Simulation summary

initially bare Cu(111), then modified (added F: 1.5 per nm²), recoil ejection of F from the surface, kick along the outward normal to the F atom, which has 3 F-Cu bonds to the surface and is outermost, 0.66 nm² cell at 0 K, one trajectory after a recoil of 4.365 eV | r2SCAN molecular dynamics (remark: may be off, as the trajectory didn't conserve energy well; the fragment may still share charge with the slab where its flight was stopped) | mag. moment on the F (atomic spheres, 8.25 fs): 0.00 Bohr magnetons | mag. moment on the F (atomic spheres, 17.72 fs): 0.00 Bohr magnetons | mag. moment on the F (atomic spheres, 27.1 fs): 0.00 Bohr magnetons | mag. moment on the F (atomic spheres, 40.57 fs): 0.41 Bohr magnetons
initially bare TiN(100), then modified (N replaced by 3 F: 5.6 per nm²), recoil ejection of F from the surface, 8.328 eV F recoil perpendicular to and away from the surface, site 0.02 Å below the outermost atom, 1 F–Ti surface bond, cell area 0.71 nm², 0 K, one run | r2SCAN molecular dynamics (remark: the fragment may still share charge with the slab where its flight was stopped) | mag. moment on the F (atomic spheres, 5.93 fs): 0.00 Bohr magnetons | mag. moment on the F (atomic spheres, 12.25 fs): 0.00 Bohr magnetons | mag. moment on the F (atomic spheres, 18 fs): 0.00 Bohr magnetons | mag. moment on the F (atomic spheres, 25.59 fs): 0.10 Bohr magnetons | mag. moment on the F (atomic spheres, 33.98 fs): 0.24 Bohr magnetons | mag. moment on the F (atomic spheres, 44.7 fs): 0.30 Bohr magnetons
OH/H-terminated Si(100)-(2×1) (one of each per dimer, all OH on the same side of the row) after replacement of 0.8 OH per nm² by F, recoil ejection of F from the surface, 6.737 eV F recoil perpendicular to and away from the surface, site 0.59 Å below the outermost atom, 1 F–Si surface bond, cell area 1.18 nm², 0 K, one run | r2SCAN molecular dynamics | mag. moment on the F (atomic spheres, 6.8 fs): 0.00 Bohr magnetons | mag. moment on the F (atomic spheres, 14.87 fs): 0.00 Bohr magnetons | mag. moment on the F (atomic spheres, 23.87 fs): 0.00 Bohr magnetons | mag. moment on the F (atomic spheres, 34.37 fs): 0.40 Bohr magnetons | mag. moment on the F (atomic spheres, 49.37 fs): 0.48 Bohr magnetons | mag. moment on the F (atomic spheres, 64.37 fs): 0.51 Bohr magnetons
fluorinated monoclinic ZrO2(001), with 7.5 bridging F per nm², recoil ejection of F from the surface, one trajectory with 8.43 eV imparted along the outward normal to the topmost atom, F, held to the surface by 2 F-Zr bonds, 1.07 nm² surface cell at 0 K | r2SCAN molecular dynamics (remark: the fragment may still share charge with the slab where its flight was stopped) | mag. moment on the F (atomic spheres, 56.61 fs): 0.34 Bohr magnetons